First-principles data

Compound & Space group & Method & NN Ba–Sr separation [angstrom] & Shortest Sr–Sr distance [angstrom] \\
\hline
BaSr3 & P4/mmm & DFT (r2SCAN) & 4.22 & 4.22 \\